WSiC2 (P3m1, No. 156), (0001) in-plane biaxial strain of +0.75%
functional: DFT-PBEsol
average volume per atom: 11.7 A^3/atom

YTaBr7Cl (P1)
functional: SevenNet-l3i5+D3(BJ) (machine-learned potential)
average volume per atom: 32.1 A^3/atom

ordered PbSe0.5Te0.5 (P3m1, No. 156)
functional: AM05
average volume per atom: 40.1 A^3/atom

Al6TaTi (Cmmm, No. 65), (001) in-plane biaxial strain of +1.5%
functional: DFT (LDA)
average volume per atom: 15.6 A^3/atom